DFT results

We ran hybrid DFT (HSE06) on Sc₂Ir (I4/mmm, no. 139) and found that its near-Fermi-level density of states (DOS, window half-width ≈ 0.2 eV) is 0.467 states/eV per atom and its Fermi-surface average of vF is 5.043 10⁵ m/s.